Simulation summary

Calculations on HfCp(NMe2)3 adsorbed on dried amorphous SiO2, with strained, exposed Si and 1.4 free OH per nm² (coverage 0.69 per nm², intact) with r²SCAN+rVV10 (remark: partly dissociated, with a bond stretched by over 18%; one small patch, and a learned potential made the glass; the surface is metastable, as it has a lower form) yield a deformation energy of the surface of 3.77 eV, a deformation energy of the adsorbate of 2.93 eV, an adsorbate-surface interaction energy E_int at the adsorbed geometry of -10.25 eV and an adsorption energy contribution from nonlocal vdW correlation of -0.81 eV.

With PBEsol, we obtain for palladium on a lattice site (PdPt) in Pt (remark: this method missed its lab check) a diagonal component of the isotropic elastic dipole tensor, P11 = P22 = P33 (positive for lattice expansion) of -1.1 eV.